Computed values

HSE06 hybrid DFT run on BaCoSi2, (100)-oriented film, approximately 10 Å thick, indexed in the ordered unit cell, with Ca on the outermost Ba sites finished: work function = 3.82 eV